First-principles data

1. CoNi3Cu2Al6 (P4mm), Hg substituting for Al (site 2 of 6), 16.7% Hg: LDA electronic DOS in a window of about ±0.4 eV centered on the Fermi energy 0.387 states/eV per atom, electron spin polarization in an energy window around E_F 0.60 %, total spin magnetic moment of the cell 0.102 Bohr magnetons, maximum site-projected spin moment 0.103 Bohr magnetons
2. niobium subcarbide (Nb2C) (P-3m1), Al_Nb defect, substituted fraction x = 1/18: HSE06 ΔE_sub 1.43 eV
3. HfZr2C3 (P-3m1), (10-10) surface, 14.2 Å film: r²SCAN E_vac − E_F 3.57 eV
4. intermetallic Ti4FeCoIn2 (P-1): r²SCAN volume per atom 16.6 Å³ per atom
5. lanthanum cobalt oxide (LaCoO3) (Pnma), (100)-oriented surface, d_slab = 8.0 Å: r²SCAN electronic DOS in a window of about ±0.2 eV centered on the Fermi energy 0.226 states/eV per atom, electron spin polarization in an energy window around E_F -56.27 %, maximum site-projected spin moment 2.202 Bohr magnetons
6. SnGePb3Si3 (Cm): r²SCAN volume per atom 29.5 Å³ per atom
7. intermetallic Co4PdAl5(110) surface (P4/mmm), d_slab = 6.0 Å: HISS electronic DOS in a window of about ±0.2 eV centered on the Fermi energy 0.221 states/eV per atom, electron spin polarization in an energy window around E_F 23.50 %, maximum site-projected spin moment 1.786 Bohr magnetons
8. ZnAlPS, (11-20) surface slab, approximately 13 Å thick, indexed in the unit cell of the ordered structure: sX-LDA CBM depth below vacuum 4.17 eV
9. Zr3PdAu2Zn3 (P-62m): PBEsol electronic DOS in a window of about ±0.4 eV centered on the Fermi energy 0.697 states/eV per atom
10. mercury polonide (HgPo) (P3121), (10-10)-oriented surface, d_slab = 5.3 Å: PBEsol specific surface energy 0.35 J/m^2
11. lanthanum lead germanide La2PbGe2 (P4/mbm): PET-MAD-S 1.6 (machine-learned potential) volume per atom 27.0 Å³ per atom
12. yttrium indium sulfide Y4InS2 (P21/m), V_Y⁰ defect (4-fold site), pure-element reservoirs, 28-atom supercell: PBEsol ΔE_f 2.74 eV
13. intermetallic V4Mo5 (C2/m), Vac_V⁰ defect (site 1 of 2), 36-atom simulation cell: r2SCAN+rVV10 electronic DOS in a window of about ±0.4 eV centered on the Fermi energy 0.731 states/eV per atom
14. intermetallic Sc3CoAl5 (Amm2): HSE06 electronic DOS in a window of about ±0.4 eV centered on the Fermi energy 0.361 states/eV per atom
15. intermetallic Pt8Ag(0001) surface (P-31m), d_slab = 13.6 Å: r²SCAN (remark: doubtful) electronic DOS in a window of about ±0.2 eV centered on the Fermi energy 1.479 states/eV per atom
16. FeSeS (P213): r²SCAN unit-cell parameter a 5.589 Å
17. intermetallic Y2PtGa2(010) surface (C2/m), d_slab = 6.4 Å: HSE06 theoretical band gap E_g 0.00 eV
18. tantalum vanadium molybdenum carbide TaVMoC2 (R3m), (11-20)-oriented surface, d_slab = 4.5 Å: N12 (remark: doubtful: it includes the strain energy of another functional's geometry) specific surface energy 3.34 J/m^2
19. Ca3C3Cl2 (Cmcm): HSE06 theoretical highest occupied to lowest unoccupied eigenvalue gap 2.021 eV
20. intermetallic IrCo(11-20) surface (P-6m2), d_slab = 6.6 Å: r2SCAN+rVV10 E_vac − E_F 4.66 eV
21. intermetallic ZrPtNiPd3 (R3m): r²SCAN (remark: doubtful: the cell and its end members may not have kept one structure) mixing energy relative to ZrPtNi4 and ZrPtPd4 in the F-43m structure 4.575 meV/atom
22. YPtPdIn (F-43m), (110) surface, 7.1 Å film: TM electronic DOS in a window of about ±0.2 eV centered on the Fermi energy 0.597 states/eV per atom
23. magnesium cadmium sulfide MgCdS2 (Cm): HSE06 unit-cell parameter a 13.26 Å, cell parameter along the b axis 8.189 Å, unit cell dimension c 9.706 Å, mass density 3.465 g/cc, mean nearest-neighbor separation 2.479 Å, lattice parameter β (conventional cell) 133.0 deg
24. intermetallic Ni2AuIn4(10-11) surface (R-3m), d_slab = 7.2 Å: HSE06 theoretical band gap E_g 0.00 eV